First-principles data

- Ga₃BP₄ [R3m]: DD-r2SCANH theoretical band gap 1.6 eV
- NiRu₂W [P4/mmm], uniaxial ε_[001] = +2%, ε_⊥ = 0: hybrid DFT (HSE06) density of states within about 0.2 eV of the Fermi level 0.344 states/eV per atom, mean Fermi velocity 7.063 10⁵ m/s, energy relative to the unstrained cell 7.639 meV/atom, uniaxial stress, positive in tension 9.141 GPa